Within DFT (r2SCAN), orthorhombic V3In2Sn5 (Amm2) is found to have an atomic volume of 22.1 Å³/atom.

Within r2SCAN+rVV10, Sr2VO4F (P21/c) is found to have an atomic volume of 14.7 Å³/atom.

Within DFT (r2SCAN), ZnHf2O5 (Pca21) is found to have an atomic volume of 11.3 Å³/atom.

Within DFT (r2SCAN), La2ScN3 (C2/m) is found to have an atomic volume of 16.3 Å³/atom.

Within r2SCAN+rVV10, triclinic NiN2O2F4 (P-1) is found to have an atomic volume of 12.1 Å³/atom.

Within DFT (r2SCAN), orthorhombic CaCo2AlSi2 (Amm2) is found to have an atomic volume of 14.9 Å³/atom.

(H3O)LiSO4 (Pna21) was studied in DFT (r2SCAN), where its atomic volume equals 9.9 Å³/atom.

Within DFT (r2SCAN), orthorhombic KLaNiN2 (Cmce) is found to have an atomic volume of 18.7 Å³/atom.

Within DFT (r2SCAN), orthorhombic KBe16Sb5O28 (Cmm2) is found to have an atomic volume of 9.2 Å³/atom.

Within DFT (r2SCAN), AgIn6Ti16Se32 (R3m) is found to have an atomic volume of 23.8 Å³/atom.

CrNbO5 (P21) was studied in r2SCAN+U+rVV10, where its atomic volume equals 11.6 Å³/atom.

trigonal CrRhSn2 (P-3m1) was studied in DFT (r2SCAN), where its atomic volume equals 20.6 Å³/atom.

trigonal BaSrCrRuO6 (P3m1) was studied in DFT (r2SCAN), where its atomic volume equals 12.6 Å³/atom.

Within DFT (PBEsol), orthorhombic Lu4Co4Tl3Ga (Pmm2) is found to have an atomic volume of 18.9 Å³/atom.

Within DFT (r2SCAN), monoclinic Hf2SiO6 (P2/c) is found to have an atomic volume of 11.8 Å³/atom.

Within DFT (r2SCAN), Tc7Al (P-6m2) (no spin) is found to have an atomic volume of 14.2 Å³/atom.